Within r2SCAN+rVV10, the (21-31) surface of beta-O₃Te is found to have a surface energy γ of 1.54 J m-2.

The (10-13) surface of Ga₃PdSr₂ in P-6m2, No. 187 was studied in r²SCAN, where its surface energy γ equals 0.85 J m-2.

The (041) surface of In₃N₂Sr₇ in Cmmm, No. 65 was studied in PBEsol, where its surface energy γ equals 0.63 J m-2.

The (102) surface of As₄BeCdSn₂ in I-42m, No. 121 was studied in r2SCAN+rVV10, where its surface energy γ equals 0.80 J m-2.

The (30-1) surface of LaSc₃Te₆ in P2₁/m, No. 11 was studied in r²SCAN, where its surface energy γ equals 0.37 J m-2.

Within r²SCAN, the (150) surface of Ga₃La₂Pt₄ in Cmce, No. 64 is found to have a surface energy γ of 1.12 J m-2.

The (110) surface of Y3Bi2Te in I4/mmm was studied in r²SCAN, where its surface energy γ equals 0.49 J m-2.

The (010) surface of B₂Lu₂Na₂O₁₀Te in P2₁/c, No. 14 was studied in r²SCAN, where its surface energy γ equals 0.74 J m-2.

Within r2SCAN+rVV10, the (0001) surface of CuIrSr₂ in R3m, No. 160 is found to have a surface energy γ of 0.38 J m-2.

The (11-20) surface of NbGe2 in P6222 was studied in r²SCAN, where its surface energy γ equals 1.62 J m-2.

The (110) surface of BeTe in F-43m was studied in r2SCAN+rVV10, where its surface energy γ equals 0.59 J m-2.

Within r²SCAN, the (10-10) surface of Sm3TiSb5 in P63/mcm is found to have a surface energy γ of 0.55 J m-2.

Within r2SCAN+rVV10, the (10-10) surface of CsAlF4 in P-62m is found to have a surface energy γ of 0.46 J m-2.

The (211) surface of H₈NaNi₄ in I-4m2, No. 119 (without spin polarization) was studied in r²SCAN (remark: perhaps lowered by a distortion), where its surface energy γ equals 0.49 J m-2.

The (0001) surface of GeInSe₃ in R-3, No. 148 was studied in r2SCAN+rVV10, where its surface energy γ equals 0.14 J m-2.

The (10-10) surface of Ge₂La₃O₁₄SbZn₃ in P3, No. 143 was studied in r²SCAN, where its surface energy γ equals 0.88 J m-2.

Within r²SCAN, the (10-10) surface of C₃GeZr₄ in P6₃/mmc, No. 194 is found to have a surface energy γ of 1.99 J m-2.

Within r²SCAN, the (012) surface of BaZn2Sb2 in Pnma is found to have a surface energy γ of 0.53 J m-2.

Within r²SCAN, the (321) surface of B₃Ca₄LiN₆ in Im-3m, No. 229 (remark: may be polar) is found to have a surface energy γ of 1.36 J m-2.

Within r²SCAN, the (121) surface of CdCl₄Li₂ in Imma, No. 74 is found to have a surface energy γ of 0.28 J m-2.

Within r²SCAN, the (10-10) surface of BHf₅Sb₃ in P6₃/mcm, No. 193 is found to have a surface energy γ of 1.14 J m-2.

The (511) surface of As₂S₅ in Fdd2, No. 43 was studied in r2SCAN+rVV10 (remark: perhaps lowered by a distortion), where its surface energy γ equals 0.01 J m-2.

Within r2SCAN+U+rVV10, the (210) surface of spinel GeNi₂O₄ is found to have a surface energy γ of 2.07 J m-2.

Within r2SCAN+rVV10, the (001) surface of BaCu₂KTe₄ in I4mm, No. 107 is found to have a surface energy γ of 0.45 J m-2.

Within r²SCAN, the (10-10) surface of MgP₂Zn₂ in P-3m1, No. 164 is found to have a surface energy γ of 0.71 J m-2.

Within r²SCAN, the (111) surface of Fe₂GaTi in Fm-3m, No. 225 is found to have a surface energy γ of 1.91 J m-2.

Within r²SCAN, the (100) surface of Ba₂La₂O₅ in P2₁/c, No. 14 is found to have a surface energy γ of 0.88 J m-2.

Within r²SCAN, the (001) surface of Tc4Al11 in P-1 is found to have a surface energy γ of 1.91 J m-2.

The (110) surface of Ti2ON in P4/mmm was studied in r²SCAN, where its surface energy γ equals 1.16 J m-2.

The (111) surface of CoGe₃Ho in Cmmm, No. 65 (without spin polarization) was studied in r²SCAN, where its surface energy γ equals 1.30 J m-2.

The (301) surface of Ge₇Ni₄Sc₄ in I4/mmm, No. 139 (without spin polarization) was studied in r²SCAN, where its surface energy γ equals 1.37 J m-2.

The (10-11) surface of Ba3P2S8 in P-3m1 was studied in r²SCAN, where its surface energy γ equals 0.27 J m-2.